Within r²SCAN+rVV10, the (010) CaH6S4O16 surface in P-1 (top layer 2 H (out of H2O2), then 2 O (out of H2O2) and O) is found to have an outer atoms move out from slab middle (H) of -1.02 Å.
The (100) surface of SrLaCrO4 in I4mm (ending in SrLaCrO4 over SrLaCrO4) was studied in r²SCAN+U, where its outer atoms move out from slab middle (La) equals -0.18 Å, its outer atoms move out from slab middle (Sr) equals -0.17 Å and its outer atoms move out from slab middle (Cr) equals -0.11 Å.
Within r²SCAN, the (001) IrMg6 surface in Cmcm (top layer half a plane of Mg, then Mg) is found to have an outer atoms move out from slab middle (Mg) of -0.08 Å.
the (010) Ba3Mo2O18P4 surface in P-1 (top layer O, then O and Ba2O2) was studied in r²SCAN+U, where its outer atoms move out from slab middle (O) equals -0.06 Å.
the (110) Al2Si2O7 surface in C2/c (top layer O (out of SiO), then Si (out of SiO) and O) was studied in r²SCAN, where its outer atoms move out from slab middle (O) equals -0.09 Å.
Within r²SCAN+rVV10, the (0001) surface of La3TiBi5 in P63/mcm (ending in half a plane of TiBi2 over La3Bi3) is found to have an outer atoms move out from slab middle (Ti) of -0.58 Å and an outer atoms move out from slab middle (Bi) of -0.08 Å.
the (10-1) CrBaSeO6 surface in C2 (top layer O, then BaCrSeO3) was studied in r²SCAN, where its outer atoms move out from slab middle (O) equals 0.31 Å.
Within r²SCAN+rVV10, the (010) surface of Ba2LaAlTe5 in Cmc21 (ending in Te over Te) is found to have an outer atoms move out from slab middle (Te) of -0.04 Å.
the (001) Ag3AsS4 surface in I-42m (top layer half a plane of Ag, then 2 S) was studied in r²SCAN, where its outer atoms move out from slab middle (Ag) equals -1.15 Å.
Within r²SCAN+U, the (001) TaFeO4 surface in P2/c (top layer 2 O, then FeTa) is found to have an outer atoms move out from slab middle (O) of -0.06 Å.
Within r²SCAN, the (100) ordered Cd0.25Zn0.75Se surface in P-43m (top layer half a plane of Zn, then 2 Se) is found to have an outer atoms move out from slab middle (Zn) of -1.22 Å.
Within r²SCAN, the (11-1) NbLuO4 surface in P2/c (top layer O, then 2 O) is found to have an outer atoms move out from slab middle (O) of 0.14 Å.
the (20-1) 1T'-TaTe2 surface in C2/m (top layer Te, then Te and Te) was studied in r²SCAN+rVV10, where its outer atoms move out from slab middle (Te) equals -0.01 Å.
the (010) IrRu4Y2B4 surface in Fmmm (top layer half a plane of Y2Ir, then 2 B) was studied in r²SCAN, where its outer atoms move out from slab middle (Y) equals -0.30 Å and its outer atoms move out from slab middle (Ir) equals 0.01 Å.
the (510) Ga3Pd7 surface in C2/m (top layer Pd, then Pd and Pd3Ga3) was studied in r²SCAN, where its outer atoms move out from slab middle (Pd) equals -0.17 Å.
the (100) NiSrC2 surface in Amm2 (top layer half a plane of Sr, then NiC2) was studied in r²SCAN, where its outer atoms move out from slab middle (Sr) equals -0.26 Å.
Within r²SCAN, the (100) Ir2NbTi surface in P4/mmm (top layer half a plane of Ir, then TiNb) is found to have an outer atoms move out from slab middle (Ir) of -0.25 Å.
The (110) surface of SrMgF4 in Cmc21 (ending in F over Sr) was studied in r²SCAN, where its outer atoms move out from slab middle (F) equals -0.06 Å.
Within r²SCAN, the (110) spinel In2ZnO4 surface (top layer half a plane of InO2, then ZnInO2) is found to have an outer atoms move out from slab middle (O) of -0.03 Å and an outer atoms move out from slab middle (In) of -0.15 Å.
Within r²SCAN, the (101) Ru2TbGe2 surface in I4/mmm (top layer half a plane of Tb, then Ru) is found to have an outer atoms move out from slab middle (Tb) of -0.44 Å.
the (100) Sc3Si surface in P4_2/n (top layer Sc, then Si) was studied in r²SCAN, where its outer atoms move out from slab middle (Sc) equals -0.10 Å.
Within r²SCAN, the (10-10) Fe2Mn3Si3 surface in P6_3/mcm (top layer Si, then Fe) is found to have an outer atoms move out from slab middle (Si) of 0.12 Å.
the (11-20) SnAgLa3S7 surface in P6_3 (top layer La, then S) was studied in r²SCAN, where its outer atoms move out from slab middle (La) equals -0.38 Å.
Within r²SCAN, the (11-20) phenakite-type BeLi2F4 surface (top layer half a plane of F, then 2 F and Li2Be) is found to have an outer atoms move out from slab middle (F) of -0.56 Å.
the (11-1) M-type TaLuO4 surface in C2/c (top layer O, then Lu) was studied in r²SCAN, where its outer atoms move out from slab middle (O) equals -0.05 Å.
Within r²SCAN, the (100) surface of FePt2Zn in P4/mmm (ending in half a plane of Pt over FeZn) is found to have an outer atoms move out from slab middle (Pt) of -0.17 Å.
the (100) BiIn surface in P4/nmm (top layer BiIn, then BiIn) was studied in r²SCAN+rVV10, where its outer atoms move out from slab middle (In) equals -0.12 Å and its outer atoms move out from slab middle (Bi) equals 0.00 Å.
the (001) Sc2TeSe2 surface in Immm (top layer half a plane of Te, then Sc) was studied in r²SCAN+rVV10, where its outer atoms move out from slab middle (Te) equals -0.10 Å.
Within r²SCAN, the (111) AuLi3 surface in Fm-3m (top layer half a plane of Li, then Li and Au) is found to have an outer atoms move out from slab middle (Li) of -0.36 Å.
The (100) surface of Ba2Cu2O5 in Pna21 (ending in O (out of BaO) over Cu, Ba (out of BaO) and O) was studied in r²SCAN, where its outer atoms move out from slab middle (O) equals -0.73 Å.
Within r²SCAN, the (11-1) surface of Ca2Pt2Ge in C2/c (ending in CaGe over Pt) is found to have an outer atoms move out from slab middle (Ca) of -0.06 Å and an outer atoms move out from slab middle (Ge) of -0.08 Å.
The (100) surface of HoRuSi in Pnma (ending in Ho over Ru) was studied in r²SCAN, where its outer atoms move out from slab middle (Ho) equals -0.17 Å.